Simulation summary

According to r2SCAN+rVV10, the reaction O-AlH2(NMe3)* + NH3 → O-AlH(NH2)(NMe3)* + H2 (co-reactant's ligand exchange; following O-H* + AlH3(NMe3) → O-AlH2(NMe3)* + H2; the grafted Al is bonded to one O of the surface) on α-cristobalite SiO2(101) surface with 4.9 single silanol groups/nm² (1.63 nm² supercell) has a transition-state ν_imag (lower bound) of 500 1/cm.